Calculated properties

hexagonal AlNiLa₃S₇ [P6₃, #173] | r2SCAN meta-GGA | magnetic moment 0.00 μ_B/atom
orthorhombic MnLiC [Fddd, #70] | r2SCAN meta-GGA | magnetic moment 0.00 μ_B/atom
orthorhombic ZrICl₂ [Cmcm, #63] | r²SCAN+rVV10 | magnetic moment 0.00 μ_B/atom
Cs3MnH6 [Fm-3m] | r2SCAN meta-GGA | magnetic moment 0.40 μ_B/atom
monoclinic Zn₂CuTl₃F₉ [C2/m, #12] | r²SCAN+U | magnetic moment 0.00 μ_B/atom
monoclinic SrMn₃O₁₃P₃ [P2₁/m, #11] | r²SCAN+U | magnetic moment 0.00 μ_B/atom
cubic InTi₆Sb [Pm3̄, #200] | r2SCAN meta-GGA | magnetic moment 0.87 μ_B/atom
rhombohedral TiCeBa₃S₆ [R3̄c, #167] | r²SCAN+rVV10 | magnetic moment 0.09 μ_B/atom
V7As4 [C2/m] | r2SCAN meta-GGA | magnetic moment 0.00 μ_B/atom
tetragonal LaBa₂F₈ [I4/mmm, #139] | r2SCAN meta-GGA | magnetic moment 0.09 μ_B/atom
tetragonal AlInZrSc [P4mm, #99] | r2SCAN meta-GGA | magnetic moment 0.13 μ_B/atom
cubic ReCeCaH₆ [F4̄3m, #216] | r2SCAN meta-GGA | magnetic moment 0.11 μ_B/atom
CrPd6Au5 [P2/m] | r2SCAN meta-GGA | magnetic moment 0.00 μ_B/atom
trigonal CrScTeO₆ [P3̄1c, #163] | r²SCAN+U | magnetic moment 0.00 μ_B/atom
rhombohedral EuCaNCl [R3m, #160] | r2SCAN meta-GGA | magnetic moment 1.75 μ_B/atom
NiCrV4O12 [P1] | r²SCAN+U | magnetic moment 0.11 μ_B/atom
monoclinic FeGd₂C₂ [C2/m, #12] | r2SCAN meta-GGA | magnetic moment 0.00 μ_B/atom
monoclinic Pd₈BaO₁₆ [Pc, #7] | r2SCAN meta-GGA | magnetic moment 0.08 μ_B/atom
monoclinic V₂PdTe₆ [C2/m, #12] | r²SCAN+rVV10 | magnetic moment 0.00 μ_B/atom
monoclinic UPb₂Li₃S₆ [C2/m, #12] | r2SCAN meta-GGA | magnetic moment 0.00 μ_B/atom
hexagonal LaCaTe₂ [P6₃/mmc, #194] | r²SCAN+rVV10 | magnetic moment 0.00 μ_B/atom
Ta3V2Mo [Cmmm] | r2SCAN meta-GGA | magnetic moment 0.00 μ_B/atom
tetragonal Al₄Fe₈Y [I4/mmm, #139] | r2SCAN meta-GGA | magnetic moment 1.46 μ_B/atom
Cr3S4-type Ti₂FeS₄ [C2/m, #12] | r2SCAN meta-GGA | magnetic moment 0.31 μ_B/atom
tetragonal YGdLi₂F₈ [I4̄, #82] | r2SCAN meta-GGA | magnetic moment 0.58 μ_B/atom
trigonal MnCuTlBr₆ [P312, #149] | r²SCAN+U+rVV10 | magnetic moment 0.57 μ_B/atom
EuYPd2 [Amm2] | r2SCAN meta-GGA | magnetic moment 0.00 μ_B/atom
RbIn2PuI6 [R3] | r²SCAN+U | magnetic moment 0.50 μ_B/atom
trigonal CdBiF₆ [P3̄1c, #163] | r2SCAN meta-GGA | magnetic moment 0.00 μ_B/atom
monoclinic Np₂HgRb₂Se₆ [C2/m, #12] | r²SCAN+rVV10 | magnetic moment 0.00 μ_B/atom
ZrMo2Fe9 [R-3m] | r2SCAN meta-GGA | magnetic moment 1.74 μ_B/atom
monoclinic Gd₄B₄O₁₁F₂ [C2/c, #15] | r2SCAN meta-GGA | magnetic moment 0.00 μ_B/atom